First-principles data

Ti4Fe3Cu (space group Im-3m, cubic) was studied in DFT-HSE06, where its calculated band gap equals 0.0 eV.